SevenNet-l3i5+D3(BJ) (machine-learned potential) predicts that a neutral O interstitial in SnSiO4 in C2221, orthorhombic (24-atom host supercell, chemical potentials taken from the elemental phases) has a defect formation energy of 1.45 eV.